Calculated properties

[r2SCAN+U+rVV10] Fe3Si4O10Cl2 (P-1): largest atomic moment = 3.45 μB
[rev-vdW-DF2] CdK2Br2F2 (I4/mmm): formation energy = -2.04 eV per atom
[DFT-r2SCAN] Ga2Zr (I4/mmm), (001)-oriented surface: surface energy = 1.00 J/m²
[DFT-r2SCAN] Er4Cu(C2O4)2(HPO3)4(OH)·7H2O (P1): formation energy = -1.78 eV per atom
[DFT-PBE] Si(O)–O–Si dimer terminated by H3CO (left) and OH (right) under +0.5% strain: strain and crowding energy = 0.21 eV per dimer
[HSE06, with the vacuum from r2SCAN+rVV10] ZnSr2N2 (I4/mmm), (110)-oriented surface: ionisation energy by HSE06 = 3.60 eV, electron affinity by HSE06 = 1.91 eV
[r2SCAN+rVV10] GeOF2 (Cmcm): net magnetic moment = 0.00 μB per atom
[band alignment (HSE06, as a correction to r2SCAN+rVV10)] Ga2BeBr4 (P2_1), (10-1)-oriented surface, against: Si: barrier for electrons from silicon by HSE06 at the most stable face = 1.82 eV, barrier for holes from silicon by HSE06 at the most stable face = 0.73 eV, limiting barrier from silicon by HSE06 = 0.73 eV